Computed values

Formula  Symmetry  Case  Method  Remark  Result
diamond (carbon)  -  Ag_C defect, net spin 1 μB at charge +2 and 2 μB at charge +1  HSE06  the spin is unsure; such values missed their lab check  emission FWHM at 0 K for electron capture in charge state +2 0.17 eV
rutile germania  -  Tc_Ge defect, charge +1, spin 1, about C2h symmetry, nucleus: Ge with 6 O at 1.87 to 1.95 Å, 3.48 Å from the atom with the most spin, mean of 2 alike  DD-PBE0 on HSE06 geometries  the ground state is unsure; the isotropic part lacks core polarization  ⁷³Ge Fermi contact hyperfine interaction -2.45 MHz; ⁷³Ge axial hyperfine parameter b (defined by A∥ = a + 2b) -0.20 MHz
B substituting for Si at the Σ5 (210)[001] symmetric tilt grain boundary in diamond-cubic Si  -  substituting for Si 0.8 Å from the boundary plane, charge 0, one solute atom per 0.99 nm²  r2SCAN  not checked against measurements; a carrier is delocalized, so it depends on the cell's size  E_seg vs. substitutional solute in bulk Si (E_seg < 0: segregation favored) 0.01 eV
otherwise adsorbate-free AlN(10-10)  -  reaction In(CH3)2* + H* → InCH3* + CH4(g) (elimination from an adsorbed fragment; the group's CH3 leaves with the other site's H) at two bonded surface atoms (Al-H and N-In(CH3)2), 1.23 nm² cell  HSE06-D3(BJ)//r²SCAN+rVV10  not checked against measurements; a higher saddle may lie on the way; other bonds change too; the forward barrier counts from a state in which a bond has already changed; the saddle covers only a later part of the step; the saddle covers only part of the step; the surface rearranged as it relaxed  reverse barrier from the adsorbed products 1.80 eV
a-In–Ga–Zn–O with cation ratio In:Ga:Zn = 2:3:1  -  O atom (bonded to 1 In and 2 Ga; 2.33 Å from the defect) at an O vacancy (charge +2; the missing O was bonded to 4 In; nearest metals In at 2.2 Å, In at 2.4 Å, In at 2.6 Å, Ga at 2.7 Å and In at 2.8 Å)  r2SCAN  such values missed their lab check; a learned potential made the glass  C_Q(¹⁷O) 4.45 MHz; asymmetry parameter η of the electric field gradient tensor 0.27
product complex of the gas-phase ligand exchange WH2Cp2 + BCl3 → WHCp2Cl + BHCl2  -  singlet  r²SCAN-D4//ωB97X-D3(BJ)  not checked against measurements  ΔH_298 with respect to the isolated reactants -38.8 kJ/mol
the aqueous equilibrium [Hf(OH)4(H2O)2] + C7H6O2 ⇌ [Hf(C7H5O2)(OH)3(H2O)2] + H2O  -  ligand, in any protonation state: benzoate  PBE0-D3(BJ)/SMD//B3LYP-D4 with 12 explicit outer waters  not checked against measurements, and ωB97M-V/SMD's mean absolute error on binding constants is 2.5 log units  common logarithm of the reaction equilibrium constant at 25 °C 5.4
β-Si3N4(0001) with NH2 and NH coverages of 6.0 and 6.0 nm⁻²  -  band of the symmetric N-H stretch of NH2 bonded to Hf and Si (one mode per cell) at the reacting site after the step N-Hf(NH2)(NMe2)2* + NH3 → N-Hf(NH2)2(NMe2)* + HNMe2 (earlier: Hf(NMe2)4 binds at N-H and loses NMe2 as HNMe2, then NH3 replaces the grafted group's NMe2 with NH2, releasing HNMe2), 1.5 nm² cell  r²SCAN+rVV10  such values missed their lab check in r2SCAN+rVV10; the product may have lower forms  harm. freq. 3461 cm⁻¹; 0→1 transition wavenumber (Morse oscillator estimate) 3303 cm⁻¹; harmonic vibrational frequency upon H-to-D isotopic substitution 2504 cm⁻¹
O vacancy near the amorphous La2O3/amorphous SiO2 interface  -  0.8 Å into the amorphous La2O3 from interface 2, at a site bonded to 3 La + 1 Si, Fermi level at the VBM of amorphous La2O3, against O2 molecules  r2SCAN  one site in one model; the defect moves or rebonds away from this site; not converged with the cell's size; not checked against measurements  formation energy, charge state +1 4.34 eV
amorphous In-Ga mixed oxide with a molar In-to-Ga ratio of 1:1  -  In atom (bonded to 4 O; to 5 O without the defect; 2.33 Å from the defect) at an O vacancy (charge 0; the missing O was bonded to 3 In and 1 Ga; nearest metals Ga at 1.6 Å, In at 2.1 Å, In at 2.3 Å, In at 2.6 Å and In at 3.2 Å)  r2SCAN  not checked against measurements; a learned potential made the glass; with the core hole its sign may differ  initial-state In 1s binding energy relative to the average for indium in the defect-free film 0.26 eV; ΔEB(In 1s, initial state) with respect to the same site in the defect-free cell 0.20 eV
TiSi2  Fddd  free-standing 0.87 nm thick (111) film, with a the shortest axis and c the longest, 14 atomic layers, both faces Si-terminated and cut 0.28 Å above the next Si layer, with 4.4 O atoms/nm² adsorbed in an ordered layer on the top face  PBEsol on rescaled r²SCAN geometries  this method missed its lab check on elements' work functions; partly reconstructed from the ideal cut  work function Φ averaged over both faces 5.05 eV
low-density a-InGaZnO4 (ρ = 4.75 g/cm³)  -  H atom (neighbours In at 1.90 Å (which has 5 O), In at 1.97 Å (3 O); nearest O at 2.65 and 2.88 Å) at an O vacancy holding one H (charge 0; as H on metal; the missing O was bonded to 2 In and 1 Zn; nearest metals In at 1.6 Å, Zn at 2.4 Å, In at 2.4 Å, Ga at 3.0 Å and In at 3.7 Å)  HSE06 on r²SCAN geometries  a learned potential made the glass; it may ionize in a larger cell; this form is never the stable one in HSE06  l = 0 component of the spin population in the atom's PAW augmentation sphere 0.044 electrons
InGaZnO4:Ce (R3m, 11.1% substitution on the Zn site, [Ce] = 1.4×10²¹ cm⁻³)  -  crystal with Ga and Zn in separate layers, periodic array of neutral dopants, at the undoped r2SCAN lattice, no spin-orbit coupling  TASK on r²SCAN geometries  the same calculation in HSE06 missed its lab check  theoretical Δ(EC − EV) on doping for the host-like band edges 0.181 eV
interstitial boron just below the Al/Ru-terminated (110) surface of RuAl  -  1.3 B atoms/nm², most stable site 2.15 to 4.3 Å deep  rev-vdW-DF2  -  B z-coordinate relative to the top atoms of the clean slab (positive towards vacuum) -3.11 Å; B–Al NN distance 1.99 Å; B–Ru NN distance 2.05 Å; B Bader charge -0.87 e
F substituting for O at the 180° domain wall on (21-30) in wurtzite ZnO  -  an IDB* with a kink every 2½ cells, whose step moves those kinks, charge +1, one defect per 89 Å² of wall  r²SCAN+rVV10  not checked against measurements; uncorrected for its images' field, which can attract the wall  Eb (wall step through the defect, easier direction) 0.310 eV; harder-direction activation barrier for a domain-wall step across the defect 0.311 eV; maximum cumulative energy rise as the domain wall passes the defect, easier direction 0.648 eV; highest overall energy barrier for domain-wall motion past the defect in the harder direction 0.694 eV
cubic yttria  -  N_O–Ge_Y, charge +3, C1 symmetry, local vibrational mode: the highest of 2, mainly a stretch of O-N  RPBE at r²SCAN's lattice  its lab check passed, but had no case like this  harm. freq. 1062 cm⁻¹
gas-phase dissociation In(OH)(Me-amd)2 → In(Me-amd)2 + OH  -  Me-amd: N,N'-dimethylacetamidinato  r²SCAN-D4//ωB97X-D3(BJ)  not checked against measurements  ΔE_diss(0 K) 3.76 eV
ZrSiO4  I41/amd  N on O's site next to a vacancy of O, charge 0, spin 1/2, about Cs symmetry, nucleus: Zr with 7 O at 2.06 to 2.24 Å, 3.76 Å from the atom with the most spin  DD-PBE0 on HSE06 geometries  this charge is never the stable one  quadrupolar coupling constant of ⁹¹Zr -51.1 MHz; net unpaired spin inside the atomic Voronoi polyhedron 0.118 electrons
Al3Sc  Pm-3m  Ca on Al's site, rich limits set by the pure elements or spontaneous vacancies, ignoring other compounds  r2SCAN  not checked against measurements  defect formation energy of dissolved Ca, Al-rich chemical potentials, bulk Ca reference 2.10 eV; defect formation energy of dissolved Ca, Sc-rich chemical potentials, bulk Ca reference 1.45 eV
3C-SiC  F-43m  B on Si's site next to B on Si's site, 3C polytype, charge -1, spin 1/2, about Cs symmetry, nucleus: C with 1 B at 1.65 Å and 3 Si at 1.90 to 1.91 Å, 3.14 Å from the atom with the most spin, mean of 2 alike  HSE06  -  ¹³C Fermi contact term a 9.13 MHz; anisotropic ¹³C HFC A_aniso (A∥ = A_iso + 2A_aniso) 3.10 MHz; net unpaired spin inside the atomic Voronoi polyhedron 0.027 electrons; local s-channel spin population (PAW-sphere projection) 0.002 electrons; p-projected spin magnetization within the atom's PAW sphere 0.015 electrons
solid Sc(C8H13O3)3 (C8H13O3 has SMILES CC([O-])=CC(=O)OC(C)(C)C)  -  molecular crystal, space group P21/c, 4 formula units per primitive cell, hypothetical packing copied from the Fe analogue  r²SCAN+rVV10//rev-vdW-DF2  the same calculation in rev-vdW-DF2 missed its lab check on differences between like compounds  E_sub (no ZPE or thermal corrections) 166.8 kJ/mol; ΔH_subl at 298 K (est., static energy less 2RT) 161.8 kJ/mol
amorphous In-Ga-Zn oxide (In:Ga:Zn = 3:2:1)  -  O atom (bonded to 2 In, 1 Ga and 1 Zn; 3.57 Å from the defect) at an O vacancy holding one H (charge +1; as H on metal; the missing O was bonded to 2 In, 1 Ga and 1 Zn; nearest metals Ga at 1.8 Å, Zn at 2.1 Å, In at 2.2 Å, In at 2.5 Å and In at 3.4 Å)  LAK on r²SCAN geometries  such values missed their lab check; a learned potential made the glass  C_Q(¹⁷O) 2.53 MHz
second intermediate in the aqueous oxidation of the Si-C bond of Si(OH)F2-CH2SiH3 (a cluster model of SiC or SiCO) by H2O2 with F⁻  -  3 further explicit waters, etchant at 1 mol/L, its parts already together, multistep oxidation; at this point: adduct  ωB97M-V/SMD//B3LYP-D4  -  Wiberg bond order between the central Si and the leaving C 0.69; IAO net charge q(Si) of the central atom 1.83 e; intrinsic atomic orbital (IAO) charge of the departing carbon -1.10 e
a-In2O3  -  O atom (bonded to 3 In; 2.68 Å from the defect) at an O vacancy holding two H (charge 0; as two H on metals; the missing O was bonded to 4 In; nearest metals In at 2.1 Å, In at 2.2 Å, In at 2.4 Å, In at 2.9 Å and In at 3.9 Å)  r2SCAN  not checked against measurements; a learned potential made the glass; with the core hole its sign may differ  initial-state O 1s binding energy relative to the average for oxygen in the defect-free film 0.04 eV; ΔEB(O 1s, initial state) with respect to the same site in the defect-free cell -0.29 eV